First-principles data

Crystal & Symmetry & Case & Functional & Result \\
\hline
ordered Sn0.5Ge2Si0.5N4 & No. 6 & under +1.8% shear between [100] and [010] & HSE06@PBE & calculated band gap 3.34 eV \\
AgGaS2 & No. 156 & -3% [11-20] uniaxial strain & PET-OMat-S (machine-learned potential) & energy relative to the unstrained cell -10.91 meV/atom; uniaxial stress, positive in tension 0.172 GPa \\
HfCu4Zn & No. 216 & - & r²SCAN & density of states within about 0.2 eV of the Fermi level 0.170 states/eV per atom \\
Rh3NiGa2 & No. 164 & - & r²SCAN & lattice constant a 4.208 Å; lattice constant c 5.156 Å; density 10.64 g/cm³; mean distance to the nearest neighbour 2.543 Å \\
BiSbTe3 & No. 12 & - & rev-vdW-DF2 & calculated band gap 0.00 eV \\
C2Cl4N3As & No. 63 & lattice fixed to that of C2Cl4N3P & r²SCAN+D3(BJ) & mean distance to the nearest neighbour 1.603 Å; mean distance from the As site to its 2 nearest neighbours 1.777 Å \\
AuAg & No. 141 & starting from the I41/amd structure & LDA (VWN) & density of states within about 0.2 eV of the Fermi level 0.267 states/eV per atom; mean Fermi velocity 11.97 10⁵ m/s \\
Na3ReO4 & No. 44 & - & MACE-MPA-0+D3(BJ) (machine-learned potential) & lowest optical phonon at the zone centre (negative if imaginary) -91.85 cm⁻¹ \\